{"compound": "bare Ru(0001) versus 4H-SiC(0001), with one H on each top Si atom", "system": "initial uptake of RuO4 with no inhibitor, 10 Pa precursor partial pressure", "method": "transition-state theory on optB88-vdW//r²SCAN+rVV10 (no better than guessing on published processes)", "remark": "r2SCAN+rVV10 missed its lab check on sticking probabilities; first steps on ideal surfaces, not a film's selectivity; this approach missed its lab check on selectivity; uptake on Ru(0001) may be too high", "log10 of the uptake rate on Ru(0001) over that on H-terminated SiC (150 °C)": 5.3, "log10 of the uptake rate on Ru(0001) over that on H-terminated SiC (250 °C)": 4.8, "log10 of the uptake rate on Ru(0001) over that on H-terminated SiC (350 °C)": 4.5}